Simulation summary

DFT (PBEsol) run on MgZn3Te4(11-20) surface in P3m1, 6.5 Å film finished: ionization potential = 5.5 eV